Simulation summary

interstitial Mo impurity in hydrogenated silicon carbonitride dielectric (amorphous SiCN:H, [H] = 39 at.%), average of the lowest-energy sites of the cells by DFT (r2SCAN) (remark: not checked against measurements; the glass is a bond-switching model) -> (2+/+) charge transition level above the VBM 0.48 eV, (+/0) charge transition level above the VBM 1.16 eV
pristine NiSi(010) in the Pnma setting with b as the smallest lattice parameter, F atom (in CF; bonded to C) of reacted CF2 (split into CF (on Ni and Si) and F (on Si)), surface coverage 0.89 nm⁻² by RPBE ΔSCF on r2SCAN+rVV10 geometries (remark: not checked against measurements; the thin slab distorts; the surface is metastable, as it has a lower form; other products may be lower) -> BE(F 1s) + Φ(adsorbate-free surface) − BE(F 1s, F bonded to C in CF2 gas) -5.69 eV
wurtzite Al0.75Sc0.25N with 2.08% La on the cation sublattice, zero stress, one Al35Sc12LaN48 special quasirandom structure (SQS) by r2SCAN+rVV10 -> density ρ 3.483 g/cm^3, effective polar-mode frequency perpendicular to the c-axis 606 cm^-1, effective frequency of polar phonons polarized along c 500 cm^-1
gas-phase bond fission of ScFCl2 yielding ScCl2 + F by B2GP-PLYP-D3(BJ)//ωB97X-D3(BJ) (remark: not checked against measurements) -> bond dissociation energy (BDE) at 0 K 6.88 eV
LuAgSi (P-62m), r2SCAN structure by LAK -> specific Sharvin conductance, (0001) plane 0.114 ×10¹⁵ S/m², specific Sharvin conductance, (10-10) plane 0.0697 ×10¹⁵ S/m², specific Sharvin conductance, (11-20) plane 0.0683 ×10¹⁵ S/m², specific Sharvin conductance, (10-11) plane 0.106 ×10¹⁵ S/m²
freestanding (10-10)-oriented film of wurtzite ZnO (P63mc, 6 cation layers thick), 2×1 slab model with a 34 Å² cross section, 2 NH3 added to each of its two faces by r2SCAN+rVV10 (remark: not checked against measurements) -> mean bond distance from surface O to its 4 nearest-neighbor cations 1.98 Å, average Bader charge of surface O_4c -1.27 e, mean bond distance from surface OH to its 3 neighbouring cations 2.05 Å, average net charge from Bader analysis of surface OH attached to 3 metal centers -0.66 e
Ga-Zn-O in the amorphous phase (Ga:Zn at. ratio 2:1), Ga atom (bonded to 4 O; to 5 O without the defect; 3.11 Å from the defect) at an O vacancy holding one H (charge -1; as H on metal; the missing O was bonded to 3 Ga; nearest metals Ga at 1.8 Å, Ga at 2.4 Å, Ga at 2.5 Å, Ga at 2.6 Å and Zn at 3.0 Å) by DFT (r2SCAN) (remark: not checked against measurements; a learned potential made the glass; metals trap two of the electrons, and in HSE06 such forms are almost never as stable as charge +1; without the cell's charged background, about 0.2 eV higher per unit of positive charge; with the core hole its sign may differ) -> Ga 1s binding energy shift in the initial-state approximation, relative to the Ga mean in the pristine film -0.30 eV, initial-state Ga 1s core-level binding energy shift relative to the same atom in the defect-free structure -0.13 eV
ZrO2:Ce (9.38 cat%) in the monoclinic P21/c phase, zero stress, one Zr29Ce3O64 special quasirandom structure (SQS) by DFT (PBEsol) -> smallest of the three pseudocubic lattice parameters 5.176 Å, median of the three pseudocubic lattice parameters 5.232 Å, maximum pseudocubic lattice parameter 5.340 Å